Computed values

Formula, Space group, System, Functional, Electronic density of states near the Fermi level (within about 0.4 eV) [states/eV per atom]
ZrSnSSe3, Cm, -, rVV10, 0.334
FeB-type titanium monosilicide, Pnma, -, SCAN, 0.372
HfTiAs, Cmm2, 2/2 SL, MS1, 0.639
NiCuSn4, P4/mmm, -, optB88-vdW, 0.406
Re2S2SeTe, P3m1, -, LAK, 0.755
Zr4Ag, I4/mmm, -, MVS, 0.930
AgCO3, R-3c, -, rSCAN, 0.486
TiNbCoNiCu2, P-3m1, 2/2 SL, rev-vdW-DF2, 0.906
WIr4, I4/m, -, PBEsol, 0.847
Cu4Ge2Se3S3, Pmm2, 2/2 SL, r²SCAN, 0.145
Ru2Ni4Al2C, P4/mmm, -, LDA, 0.783
ZrRu2Si2, I4/mmm, -, vdW-DF, 0.439